Task: estimate the DFT (PBE) result for a (001) slab of monoclinic Al2CoNi (P21, monoclinic) (d_slab = 4.6 Å).
Answer: work function φ 4.61 eV

Task: estimate the HSE06@PBE result for a sheet of 10H-PbI2 (P3m1) (1 layer).
Answer: E_vac − E_CBM 3.59 eV

Task: estimate the WC result for rhombohedral C2NbTi (R-3m, rhombohedral).
Answer: density of states within about 0.4 eV of the Fermi energy 0.319 states/eV per atom

Task: estimate the r2SCAN meta-GGA result for rhombohedral InO6Ti3 (R3, rhombohedral) (remark: doubtful: it includes the strain energy of another functional's geometry).
Answer: energy relative to the composition-weighted average of Ti2O3 and In2O3 in their R-3c forms 78.42 meV/atom

Q: What does DFT-LDA give for the P(Se) defect in a sheet of hafnium diselenide (x_P = 3.12%) (remark: doubtful)?
A: The work function φ is 5.85 eV.

Q: What does HSE03 give for the Va(C)^× defect (site 4 of 5) in trigonal ordered Sn0.2Si0.8C (P3m1, trigonal) (30 atoms/cell) (remark: doubtful: the moment doesn't fit the electron count, so bands are partly filled on this k-mesh)?
A: The M_tot per cell is 0.667 Bohr magnetons and the largest on-site spin moment is 0.063 Bohr magnetons.

Task: estimate the DFT (PBE) result for rhombohedral Li2NbO6Ta (R3, rhombohedral).
Answer: a 5.190 Å, c-axis lattice parameter 13.96 Å, density 5.868 g/cm3, average nearest-neighbor distance 1.938 Å and mean interatomic distance between lithium and its 6 nearest neighbouring atoms 2.180 Å

Task: estimate the r²SCAN0 result for trigonal PtS3SeSn (P3m1, trigonal) (with -0.8% equibiaxial strain parallel to (0001) in the ordered crystal's frame).
Answer: calculated largest eigenvalue gap in the neighborhood of the Fermi level 2.193 eV and calculated energy gap between occupied and unoccupied states 2.193 eV

Task: estimate the revPBE result for a (110) slab of cubic AlAuLaMg (F-43m, cubic) (d_slab = 10.2 Å) (remark: doubtful: it includes the strain energy of another functional's geometry).
Answer: surface energy σ 0.71 J m-2

Q: What does DFT (PBE) give for the Va(Ge)^× defect (6-fold site) in rhombohedral ordered Ge1.5Si1.5N4 (R-3m, rhombohedral) (28-site supercell, all Δμ = 0 relative to the elemental phases)?
A: The defect formation enthalpy ΔH_f is 6.95 eV.

Q: What does DFT (PBE) give for the Va(As)^× defect in tetragonal gallium arsenide (I-4m2, tetragonal) ((001) biaxial strain ε = -3%, 32-atom cell, As-rich limit) (remark: doubtful: it includes the strain energy of another functional's geometry)?
A: The defect formation enthalpy ΔH_f is 2.09 eV.

Task: estimate the PBE+D3(BJ) result for a (11-20) slab of trigonal CdHgTe3Zn (P3m1, trigonal) (d_slab = 9.0 Å) (remark: doubtful: it includes the strain energy of another functional's geometry).
Answer: surface energy σ 0.32 J m-2